DFT-PBEsol predicts that a neutral interstitial C atom (C_i) in rock salt NSc (32-atom simulation cell) has a largest shift of a host atom of 0.574 Å.